First-principles data

[HSE06+D3] SnGeO3 in P21/m: average of the 5 shortest interatomic distances from the Sn site = 2.450 Å